DFT results

PBEsol+SOC run on HfFe2Al (P4/mmm), Zr substituting for Hf, 25% Zr finished: density of states N(E) averaged over approximately EF ± 0.4 eV = 1.065 states/eV per atom, cell spin magnetic moment = 2.66 μ_B, max. atomic spin moment ms = 0.398 μ_B, largest orbital moment magnitude on any atom = 0.028 μ_B
OFR2 run on Ir3Rh (C2/m), neutral Ir vacancy (site 3 of 3), 32-atom cell finished: density of states N(E) averaged over approximately EF ± 0.4 eV = 1.094 states/eV per atom
DFT (PBEsol) run on AlZn7 (Fm-3m, No. 225) finished: density of states N(E) averaged over approximately EF ± 0.4 eV = 0.306 states/eV per atom
r2SCAN+SOC run on RhIrY2 (P4/mmm, No. 123), neutral Ir-on-Rh antisite defect, 32-atom simulation cell finished: density of states N(E) averaged over approximately EF ± 0.4 eV = 0.396 states/eV per atom
WC run on NiSi2 (I4/mmm, No. 139), Mn replacing Ni, -0.75% (001) epitaxial strain, dopant fraction 1/8 finished: density of states N(E) averaged over approximately EF ± 0.4 eV = 0.240 states/eV per atom
HISS run on PdAl2 (Pnma), Ge substituting for Al (10-fold site), 1 in 16 finished: density of states N(E) averaged over approximately EF ± 0.4 eV = 0.181 states/eV per atom
r2SCAN+SOC run on La2TiIr4Ge3 (P-4m2), neutral La interstitial, 30-atom cell (remark: doubtful: the average over energy may be far from the value at the Fermi level itself, and can even change the other way) finished: density of states N(E) averaged over approximately EF ± 0.4 eV = 0.529 states/eV per atom
r2SCAN+D3(BJ) run on Ga8Cu4Y (C2/m, No. 12), neutral Ga-on-Cu antisite defect, 26-atom simulation cell finished: density of states N(E) averaged over approximately EF ± 0.4 eV = 0.273 states/eV per atom
DFT (PBEsol) run on Si7C5Ge2 (Imm2, No. 44), neutral native Si interstitial, 28-atom simulation cell finished: density of states N(E) averaged over approximately EF ± 0.4 eV = 0.128 states/eV per atom
DFT (r2SCAN) run on Sn3GaIn12 (P4/mmm, No. 123), neutral Sn-on-In antisite defect (site 5 of 5), 32-atom simulation cell (remark: doubtful) finished: density of states N(E) averaged over approximately EF ± 0.4 eV = 0.486 states/eV per atom
DFT (r2SCAN) run on Nb10Ge7 (P-31m, No. 162), neutral vacancy on the Nb sublattice (site 2 of 3), 34-atom simulation cell finished: density of states N(E) averaged over approximately EF ± 0.4 eV = 0.518 states/eV per atom
MVS run on Co3NbTi2 (Imma, No. 74), neutral Co-on-Ti antisite defect (12-fold site), 24-atom simulation cell finished: density of states N(E) averaged over approximately EF ± 0.4 eV = 0.849 states/eV per atom, spin polarization near the Fermi level = -6.28 %, cell spin magnetic moment = 9.418 μ_B, max. atomic spin moment ms = 1.745 μ_B
DFT (PBEsol) run on L10 PdMn, vanadium replacing Pd, site fraction 1/16 (remark: doubtful: it relaxed to a cell whose proportions differ from the given one's by over 8%) finished: density of states N(E) averaged over approximately EF ± 0.4 eV = 0.713 states/eV per atom, spin polarization near the Fermi level = 9.10 %, cell spin magnetic moment = 2.776 μ_B, max. atomic spin moment ms = 3.651 μ_B
DFT (r2SCAN) run on RuHf2Si2 (C2/m, No. 12) finished: density of states N(E) averaged over approximately EF ± 0.4 eV = 0.440 states/eV per atom
hybrid DFT (HSE06) run on Al4MoTi (I-4m2, No. 119), neutral vacancy on the Al sublattice (next to 8 Al and 4 Ti), 48-atom simulation cell finished: density of states N(E) averaged over approximately EF ± 0.4 eV = 0.442 states/eV per atom
DFT (PBEsol) run on RhIr (R-3m, No. 166), neutral C in an interstitial position, 32-atom simulation cell finished: density of states N(E) averaged over approximately EF ± 0.4 eV = 1.127 states/eV per atom